formula  space group  system  theory  average surface formation energy [J/m²]  mean direction-averaged surface stress (tensile positive) [N/m]
Zn5Sr  #191  (10-11) face, top layer Zn, then Zn and Zn and, on the other side, top layer SrZn2, then Zn  r²SCAN  1.04  1.0
CdCu4Yb  #216  (110) face, top layer YbCu2Cd, then 2 Cu and, on the other side, top layer 2 Cu, then YbCu2Cd  r²SCAN  1.45  0.7
ordered Cu2Hg0.6Zn0.4SnS4  #5  (11-4) face, top layer Cu10S10, then Hg3Zn2Sn5S10 and, on the other side, top layer Hg3Zn2Sn5S10, then Cu10S10  r²SCAN  0.48  0.6
Al9Ni3Y  #155  (10-11) face, top layer Al, then Al and Ni and, on the other side, top layer Al, then Ni  r²SCAN  1.72  1.9